Simulation summary

According to DFT-HSE06, CaLa5S8 in I-4, #82 (remark: without LO-TO splitting) has a highest optical phonon frequency at Γ of 280 cm⁻¹. According to PET-MAD-S 1.6+D3(BJ) (machine-learned potential), C8H12 in C2/c (at 2 GPa) (remark: without LO-TO splitting) has a highest optical phonon frequency at Γ of 3231 cm⁻¹.